With SCAN+rVV10, we obtain for Hg substituting for Zn in MgCdZn2O4 [Pmm2] (1 in 8) a calculated widest band gap in the vicinity of the Fermi level of 0.830 eV and a calculated HOMO-LUMO energy gap ΔEHL of 0.830 eV.
Calculations on I substituting for S (next to 1 Cd and 3 Mg) in MgCd2S2Te [P3m1] (1 in 18) with mBJ yield a calculated widest band gap in the vicinity of the Fermi level of 1.280 eV and a calculated HOMO-LUMO energy gap ΔEHL of 0.000 eV.
With DFT-HSE06, we obtain for tetragonal SnCu₅As [P4/mmm, No. 123] a density of states N(E) averaged over approximately EF ± 0.4 eV of 0.211 states/eV per atom.
With DFT-r2SCAN, we obtain for Zn substituting for Cu in AgCuHgGeS4 [I-4] (1 in 4) a unit-cell edge length a of 5.743 Å, a unit cell dimension c of 10.55 Å, a ⟨d⟩ from the doped site to its 4 NNs of 2.343 Å and a volume change per atom of 1.586 %.
With DFT-PBEsol, we obtain for Zn substituting for Pd (site 2 of 3) in Hf3Pd5 [P4/mmm] (1 in 20) a substitution energy of 0.70 eV.
With DFT-r2SCAN, we obtain for triclinic Sn₂Zn₂Cu₄TeS₅Se₂ [P1, No. 1] (middle pair) a pair association energy (negative favors association) of 0.017 eV.
With HSE06@PBE, we obtain for monoclinic Pb₄S₂SeTe(100) [C2/m, No. 12] (thickness t = 7.0 Å) a calculated direct gap Eg,dir of 1.010 eV.
With DFT (LDA), we obtain for a Fe_Mo center (site 1 of 2) in trigonal MoWSeTe₃ [P3m1, No. 156] (1 out of 6) (remark: doubtful: the moment doesn't fit the electron count, so bands are partly filled on this k-mesh) a net magnetic moment of the simulation cell (spin only) of 1.817 Bohr magnetons and a largest on-site spin moment of 1.607 Bohr magnetons.
Calculations on cubic ordered In₀.₇₅Ga₀.₂₅P [Pm-3m, No. 221] with BEEF-vdW yield a mean atomic volume of 20.6 A^3/atom.
With SevenNet-0+D3(BJ) (machine-learned potential), we obtain for HfSSe [C2/c] a mean atomic volume of 22.7 A^3/atom.
With r2SCAN+D3(BJ)-ATM, we obtain for rhombohedral Bi₂CaLi₂Na₂(11-20) [R-3m, No. 166] (thickness t = 12.3 Å) an ionisation energy of 3.85 eV.
With DFT-HSE06, we obtain for the (110) surface of Fe2NiAs [I-4] (12.9 Å film) (remark: doubtful: it includes the strain energy of another functional's geometry) a surface formation energy of 0.53 J m-2.
Calculations on tetragonal Ag₅Pt [P4/mmm, No. 123] with rMS-RPBEl yield a density of states N(E) averaged over approximately EF ± 0.2 eV of 0.344 states/eV per atom.
With DFT-PBEsol, we obtain for a Pd_Ir center (site 3 of 4) in monoclinic CoIrV₂Ge₂ [Pm, No. 6] (1 out of 8) a calculated widest band gap in the vicinity of the Fermi level of 0.397 eV and a calculated HOMO-LUMO energy gap ΔEHL of 0.000 eV.
Calculations on hexagonal NiHf₅Sb₃ [P6₃/mcm, No. 193] with PBEsol+DMFT yield a max. long-lived d moment (PM state) of 0.066 Bohr magnetons and a maximum instantaneous local moment of a d shell of 1.063 Bohr magnetons.
Calculations on Bi substituting for Mg in BaMgH4 [Cmcm] (1 in 8) with WC yield a net magnetic moment of the simulation cell (spin only) of 1 Bohr magnetons and a largest on-site spin moment of 0.406 Bohr magnetons.